Calculated properties

[HSE06 on r2SCAN geometries] amorphous In-Ga-Zn oxide (In:Ga:Zn = 5:1:6), Ga atom (bonded to 4 O; 3.36 Å from the defect) at interstitial H (charge +1; as a hydroxyl; nearest metals Zn at 2.6 Å, Ga at 2.7 Å, Zn at 2.8 Å, Zn at 2.8 Å and In at 2.9 Å) (remark: such values missed their lab check; a learned potential made the glass): ⁷¹Ga quadrupole coupling constant (C_Q) = -18.0 MHz
[LDA] a 5-layer stack of MoS2 in AbA BcB AbA BaB AbA stacking, sites lettered from the bottom, anions in capitals (remark: not checked against measurements; the LDA lacks long-range dispersion): areal binding energy per interlayer interface = 12.73 meV/Å²
[rev-vdW-DF2//r2SCAN+rVV10] Si(001)-2×1 surface with a single subsurface P atom beneath the reactive site, otherwise clean, reaction SiH2Cl* → SiH2* + Cl* (decomposition of an adsorbed fragment; the group's Cl moves to a surface Si atom that is three or more bonds from its site, and its Si atom bonds to a surface Si atom that is two bonds from its site) at the two atoms of one dimer (Si-SiH2Cl and Si-Cl), surface cell area 2.36 nm² (remark: r2SCAN+rVV10 missed its lab check on barriers; a state with two lone dangling bonds may have a lower, spin-polarized form; its electronic state is in doubt): backward reaction barrier = 1.02 eV
[HSE06] InGaZnO4 (P2/m), Si on Ga's site next to a vacancy of O, with its cations ordered, on the O site with 2 Ga + 2 Zn neighbours at a mean 1.99 Å, net spin 1 μB at charge +2 and 0 μB at charge +1, in a metastable form at charge +2 (remark: one charge is never the lowest (negative U); the pair isn't bound at some charges; such barriers missed their lab check, and real ones can be far lower): activation barrier for capture of an electron at charge +2, Marcus model = 0.00 eV, classical hole capture barrier at charge +1 from the configuration coordinate diagram = 0.03 eV, ΔEb for h⁺ capture (Marcus), initial charge state +1 = 0.04 eV
[r2SCAN+rVV10] unsupported (112) nanosheet comprising 8 cationic layers of t-HfO2 (P42/nmc), Miller indices refer to a 3.6 × 3.6 × 5.2 Å cell, 3 O per 36 Å² cell on each surface replaced by 2 F each (remark: not checked against measurements; the film left that phase as it relaxed, and what it became depends on the search): half the slab's total excess 2D stress along the 5.04 Å lattice vector (tensile positive) = 1.07 N/m, surface excess stress per side of the slab, at right angles to the 5.04 Å cell axis (negative if compressive) = -0.12 N/m, excess shear stress per face along the 5.04 Å cell edge (absolute value) = 0.03 N/m
[r2SCAN] TiN (titanium nitride), substitutional Au on the Ti site adjacent to a Ti vacancy defect (Au_{Ti}–Vac_{Ti}), lowest-energy structure on the migration pathway (remark: not checked against measurements): lowest principal value of the force dipole tensor (positive when it dilates the crystal) = 8.1 eV, P2, elastic dipole tensor eigenvalue with P1 ≤ P2 ≤ P3 (positive for expansion) = 14.4 eV, elastic dipole tensor, max. principal value (> 0 for expansion) = 20.9 eV
[LDA] polar orthorhombic (Pca21) HfO2 with Si on 3.12% of the cation sites and uncompensated vacancies on 1.56% of the O sites, stress-free, one quasi-random Hf31SiO63 cell, uniform polarization reversal with oxygen crossing the cation planes, through Pbcm (remark: not checked against measurements): ferroelectric switching barrier = 165.3 meV per formula unit, reaction energy of polarization switching, E_final − E_initial, without dopant rearrangement = 10.1 meV per formula unit, Psp (half the switching charge along c) = 72.2 μC/cm2
[PBEsol] tetragonal (P42/nmc) ZrO2 with Mg on 3.12% of the cation sites and W on 3.12% of the cation sites, stress-free, one quasi-random Zr30MgWO64 cell (remark: not checked against measurements): mean electronic dielectric constant = 5.54
[DD-r2SCAN + one-dimensional multiphonon theory with HSE06 coupling] low quartz (silica), Fe interstitial defect (Fe_{i}), spin-polarized, total moment 3 μB at charge state +1 and 4 μB at charge state 0, not the lowest-energy structure but a metastable one at charge state 0 (remark: from an extrapolated curve; other routes probably dominate; near or past the s-wave limit, so it only shows fast capture; such values missed their lab check badly, and real capture can be far faster): σn (direct multiphonon, 300 K, q = +1) = 4.6e-12 cm²
[r2SCAN+rVV10] initially bare wurtzite ZnO(10-10) after replacing 6.0 O per nm² with S, surface unit cell of 1.34 nm²: surface-modification-induced change in vacuum level relative to the electrostatic potential at the slab center = 0.36 eV
[r2SCAN] cubic zinc-blende AlN with 16.7% of the cations substituted by Zn and 16.7% by Si, fully relaxed, single Al32Zn8Si8N48 SQS (remark: not checked against measurements): lattice parameter a = 4.367 angstrom
[rev-vdW-DF2] the reaction HI* → H* + I* on Si-terminated tetragonal MoSi2(112) precovered with 14.5 O per nm², 1.24 nm² cell (remark: this method missed its lab check on clean surfaces' barriers; the surface itself rearranges; the layer has a lower arrangement that the search missed; may include a further rebuilding of the surface; the products may have a lower form, or attract): activation barrier for the back reaction starting from separately adsorbed products = 1.71 eV
[r2SCAN+rVV10//rev-vdW-DF2] BH3* dissociation to BH2* + H* on O/Mo(110) with 10.7 O atoms/nm², 1.12 nm² surface supercell (remark: not checked against measurements; the layer rearranges into a higher form than its reference, and a lower one may exist; the layer rearranges into a lower form than its reference; the layer has a lower arrangement that the search missed): reaction energy with each species adsorbed separately = -0.35 eV
[r2SCAN ΔSCF on r2SCAN+rVV10 geometries] amorphous Si3N4 surface with 4.3 NH2 and 4.3 NH groups per nm², Sn atom (bonded to 4 N, and to N of the surface) of intact adsorbed Sn(NMe2)4, coverage = 0.86/nm2 (remark: its lab check passed, but had no case like this; one small patch, and a learned potential made the glass; the surface is metastable, as it has a lower form; partly dissociated, with a bond stretched by over 18%; its calibration, in a metal, may not carry over; a bond of the surface opens; less sure, as electrons probably drifted into a level that the hole pulls down): BE(Sn 3d5/2) relative to E_vac of the surface prior to adsorption (single-line experimental calibration) = 490.98 eV
[rev-vdW-DF2] dissociation of adsorbed HCN into CH* and N* on Al-terminated θ-CuAl2(001) (remark: this method missed its lab check): ETS relative to the gas-phase reactant = -0.73 eV
[HSE06 on r2SCAN geometries] a-InGaZnO (In:Ga:Zn = 5:1:3), O atom (bonded to 3 In and 1 Zn; 2.88 Å from the defect) at interstitial H (charge +1; as a hydroxyl; nearest metals In at 2.5 Å, In at 2.6 Å, In at 2.7 Å, In at 2.7 Å and In at 3.0 Å) (remark: such values missed their lab check; a learned potential made the glass): ¹⁷O C_Q = -2.72 MHz